Computed values

Calculations on CaMgMnF6 [P-31c] with r²SCAN+U yield a Mg quadrupolar coupling magnitude of 1.71 MHz, a frequency of the uppermost Mg NQR line of 0.513 MHz, a principal component of the electric field gradient at the manganese site of 1.73 ×10²¹ V/m², an asymmetry parameter η of the Mn EFG tensor of 0.00, a Mn quadrupolar coupling magnitude of 13.8 MHz and a frequency of the uppermost Mn NQR line of 4.14 MHz.

Calculations on Y₂In₃Si₂ [C2/m] with r2SCAN yield a bulk modulus B_0 of 72 GPa.

With r²SCAN+rVV10, we obtain for C₁₃H₁₃Cl₄N₂OSb [P1̄] an E_above_hull of 178 meV atom⁻¹, a cohesive energy (E_coh) of 4.72 eV/atom, a D_calc of 1.98 g/cm^3 and a formation enthalpy with spin-orbit coupling of -0.279 eV/atom.

Calculations on Y₄SbSe₂ [Cmcm] with r²SCAN+rVV10 yield a real permittivity ε′ at 633 nm of -0.44 and an imaginary part of the relative permittivity at 633 nm of 11.

Calculations on CrVO₃ [P1] with r²SCAN+U yield an electron density-of-states effective mass of 14 m_0, an effective density of states for electrons at T = 300 K of 1.3e+21 cm⁻³, a spacing of the two lowest conduction bands in the spin channel of the CBM of 0.13 eV, an effective mass of a hole (m*_h) of 26 m_0, a m_dh* of 15 m_0 and an effective valence band density of states (300 K) of 1.5e+21 cm⁻³.

Calculations on TcAuAl2 [P4/mmm] with r2SCAN yield a DOS at the Fermi level of 0.21 per eV per atom.

Calculations on Pd₃Ag₂Au₃ [Immm] with r2SCAN yield a rigidity modulus of 44.6 GPa, a Young's modulus E of 122 GPa, a Poisson's coefficient ν of 0.37, a D_calc of 14.3 g/cm^3, a K of 151 GPa and an elastic anisotropy (universal index) of 1.0.

Calculations on MgCu5Zn4 [P4/mmm] with r2SCAN yield a formation energy from the elements of -0.1 eV/atom.